DFT results

CaSiSe<sub>3</sub> (Pm-3m, No. 221) / PBEsol / formation energy: -0.63 eV/atom
IrYF<sub>6</sub> (R-3, No. 148) / PBEsol / formation energy: -2.66 eV/atom
CuAgPtNiAl<sub>4</sub> (Pmmm, No. 47) / r2SCAN (remark: doubtful: it includes the strain energy of another functional's geometry) / formation energy: -0.47 eV/atom
Cd<sub>3</sub>GeO<sub>4</sub> (P1, No. 1) / SevenNet-0 (machine-learned potential) / formation energy: -1.14 eV/atom
NbIr<sub>2</sub> (Cmcm, No. 63) / r2SCAN / formation energy: -0.51 eV/atom
CaNi<sub>4</sub>Ga<sub>3</sub> (R-3m, No. 166) / PBEsol / formation energy: -0.37 eV/atom
RhNiCu<sub>2</sub>Al<sub>4</sub> (Imm2, No. 44) / optPBE-vdW (remark: doubtful: it includes the strain energy of another functional's geometry) / formation energy: -0.52 eV/atom
Hf<sub>5</sub>Ta (P-62m, No. 189) / r2SCAN+rVV10 / formation energy: 0.09 eV/atom
Ti<sub>5</sub>SSe<sub>8</sub>Te (P3m1, No. 156) / r2SCAN+D3(BJ) / formation energy: -1.28 eV/atom
Lu3AlO (Pm-3m) / mBEEF / formation energy: -1.34 eV/atom
Hg2Zn5S5Se2 (R3m) / PBEsol / formation energy: -0.57 eV/atom
K<sub>3</sub>GaH<sub>2</sub>F<sub>4</sub> (C2/m, No. 12) / PET-MAD-S 1.6 (machine-learned potential) / formation energy: -2.13 eV/atom